the reaction Rh(EtCp)(chd)* + O* → Rh(chd)* + cyclo[C(CH2CH3)(O)CHCHCHCH]* on Rh(211), chd: 1,3-cyclohexadiene / harmonic transition-state theory on RPBE//rev-vdW-DF2 (remark: an adsorbate's ring lies on the surface, and has nearly left its metal; a much lower path may exist; only an estimate, as no saddle converged) / log10 of the forward rate coefficient in s⁻¹ per surface site at 200 °C, for unit coverages of the reactants: -9.2 / log10 of the forward rate coefficient in s⁻¹ per surface site at 300 °C, for unit coverages of the reactants: -5.2 / log10 of the forward rate coefficient in s⁻¹ per surface site at 400 °C, for unit coverages of the reactants: -2.4
the reaction MoH2(EtCp)2* → MoH2(EtCp)* + (EtCp)* on Mo(110) precovered with 9.1 O per nm², 1.75 nm² cell / harmonic transition-state theory on RPBE//rev-vdW-DF2 (remark: an adsorbate's ring lies on the surface, and has nearly left its metal; may be too fast, as any rise to the separated fragments isn't counted) / base-10 logarithm of the forward reaction rate constant in s⁻¹ at 200 °C: 10.2 / base-10 logarithm of the forward reaction rate constant in s⁻¹ at 300 °C: 10.5 / base-10 logarithm of the forward reaction rate constant in s⁻¹ at 400 °C: 10.8
the reaction Ir(cyclo[C(CHCH3)CHCHCHCH])(cod)* → Ir(cod)* + cyclo[C(CHCH3)CHCHCHCH]* on Al/Ir-terminated IrAl(110), cod: 1,5-cyclooctadiene / harmonic transition-state theory on rev-vdW-DF2 (remark: this method missed its lab check on barriers; an adsorbate's ring lies on the surface, and has nearly left its metal) / base-10 logarithm of the forward reaction rate constant in s⁻¹ at 200 °C: 12.3 / base-10 logarithm of the forward reaction rate constant in s⁻¹ at 300 °C: 12.6 / base-10 logarithm of the forward reaction rate constant in s⁻¹ at 400 °C: 12.8
Ir(acac)3* → Ir(CH3C(O)CC(CH3)O)(acac)2* + H* on C2H5-modified Ir(111) (C2H5 coverage 3.1 nm⁻²), 1.61 nm² cell, acac: acetylacetonate / harmonic transition-state theory on optB88-vdW//rev-vdW-DF2 (remark: the same calculation in rev-vdW-DF2 missed its lab check on clean surfaces' barriers; the barrier may be too high, as the path starts above the reactants' lowest state; may be too fast, as any rise to the separated fragments isn't counted) / base-10 logarithm of the forward reaction rate constant in s⁻¹ at 200 °C: 4.1 / base-10 logarithm of the forward reaction rate constant in s⁻¹ at 300 °C: 5.5 / base-10 logarithm of the forward reaction rate constant in s⁻¹ at 400 °C: 6.6
CHCHN(ads) → C2H2(ads) + N(ads) on CoSi2(110) with mixed Co/Si termination / harmonic transition-state theory on optB88-vdW//rev-vdW-DF2 (remark: the same calculation in rev-vdW-DF2 missed its lab check on barriers) / base-10 logarithm of the forward reaction rate constant in s⁻¹ at 200 °C: -1.5 / base-10 logarithm of the forward reaction rate constant in s⁻¹ at 300 °C: 1.1 / base-10 logarithm of the forward reaction rate constant in s⁻¹ at 400 °C: 2.9 / log10 of the reverse rate constant in s⁻¹ at 300 °C, per site at unit coverages: 4.0
reaction Ru(acac)2(CO)2* → Ru(CH3C(O)CHC(CH2)O)(acac)(CO)2* + H* on Ru(10-15) precovered with 8.9 H per nm², 1.69 nm² cell, acac: acetylacetonate / harmonic transition-state theory on rev-vdW-DF2 (remark: this method missed its lab check on clean surfaces' barriers; may be too fast, as any rise to the separated fragments isn't counted) / base-10 logarithm of the forward reaction rate constant in s⁻¹ at 200 °C: 7.4 / base-10 logarithm of the forward reaction rate constant in s⁻¹ at 300 °C: 8.2 / base-10 logarithm of the forward reaction rate constant in s⁻¹ at 400 °C: 8.7
reaction Al(EtCp)(CH3)* → Al(CH3)* + (EtCp)* on Al-terminated NiAl(100) / harmonic transition-state theory on r²SCAN+rVV10//rev-vdW-DF2 (remark: the same calculation in rev-vdW-DF2 missed its lab check on barriers; an adsorbate's ring lies on the surface, and has nearly left its metal) / base-10 logarithm of the forward reaction rate constant in s⁻¹ at 200 °C: 9.9 / base-10 logarithm of the forward reaction rate constant in s⁻¹ at 300 °C: 10.5 / base-10 logarithm of the forward reaction rate constant in s⁻¹ at 400 °C: 11.0
reaction cyclo[CCCHCHCH]* → CHCHCHCC* on Al/Cu-terminated η2-CuAl(001) (axes b < c < a) / harmonic transition-state theory on optB88-vdW//rev-vdW-DF2 (remark: the same calculation in rev-vdW-DF2 missed its lab check on barriers) / base-10 logarithm of the forward reaction rate constant in s⁻¹ at 200 °C: -5.0 / base-10 logarithm of the forward reaction rate constant in s⁻¹ at 300 °C: -1.8 / base-10 logarithm of the forward reaction rate constant in s⁻¹ at 400 °C: 0.5
reaction Ru(Cp)* → Ru* + (Cp)* on Al-terminated RuAl(100) precovered with 7.4 Al per nm², simulation cell of 1.07 nm² in the surface plane / harmonic transition-state theory on optB88-vdW//rev-vdW-DF2 (remark: the same calculation in rev-vdW-DF2 missed its lab check on clean surfaces' barriers; DFT didn't follow the whole path) / base-10 logarithm of the forward reaction rate constant in s⁻¹ at 200 °C: -7.0 / base-10 logarithm of the forward reaction rate constant in s⁻¹ at 300 °C: -3.5 / base-10 logarithm of the forward reaction rate constant in s⁻¹ at 400 °C: -1.0 / log10 of the reverse rate constant in s⁻¹ at 300 °C, per site at unit coverages: 9.7
the reaction Mo((CH3)3CN)2(N(CH3)2)2* → Mo((CH3)3CN)2(CH3NCH2)(N(CH3)2)* + H* on Si-terminated tetragonal MoSi2(112) precovered with 19.4 Mo per nm², 1.65 nm² cell / harmonic transition-state theory on r²SCAN+rVV10//rev-vdW-DF2 (remark: the same calculation in rev-vdW-DF2 missed its lab check on clean surfaces' barriers; an adsorbed state may be short-lived; only an estimate, as no saddle converged; may be too fast, as any rise to the separated fragments isn't counted) / base-10 logarithm of the forward reaction rate constant in s⁻¹ at 200 °C: 11.4 / base-10 logarithm of the forward reaction rate constant in s⁻¹ at 300 °C: 11.7 / base-10 logarithm of the forward reaction rate constant in s⁻¹ at 400 °C: 12.0